First-principles data

lithium monophosphide (space group P3_221, no. 154), gap: HSE06, wavelength: 589, thickness: 500 | r²SCAN+D4 with independent particles and HSE06's gap, where absorption reaches 1 per μm (remark: by direct transitions alone, 0.56 eV above the indirect gap) | photon energy at which absorption reaches 1 per μm 1.18 eV
TiP2Se2S4 (space group Fdd2, no. 43), gap: HSE06, wavelength: 589, thickness: 500 | r²SCAN+rVV10 with independent particles and HSE06's gap, where absorption reaches 1 per μm | photon energy at which absorption reaches 1 per μm 2.15 eV